{"compound": "LiLaAlGe2", "space_group": "P3m1", "method": "the RPA on formation and cohesion (on r²SCAN's orbitals)", "formation energy by the RPA [eV per atom]": -0.48}
{"compound": "half-Heusler TiPdSn", "space_group": "F-43m", "method": "r²SCAN", "energy of formation [eV per atom]": -0.63}